Computed values

We ran optB88-vdW on a sheet of InSe (R3m) (2 layers) and found that its harmonic mean of the directional hole effective masses is 2.334 mₑ.